r2SCAN predicts that V₃Ag₂TeS₆ (space group Amm2, orthorhombic) has a 4d orbital population per Ag atom (occupied states) of 9.8, an EF-referenced center of mass of the occupied Ag 4d partial DOS of -3.99 eV, a 3d orbital population per V atom (occupied states) of 3.9, an EF-referenced center of mass of the occupied V 3d partial DOS of -2.40 eV, a 5s orbital population per Te atom (occupied states) of 1.9 and an EF-referenced center of mass of the occupied Te 5s partial DOS of -11.05 eV.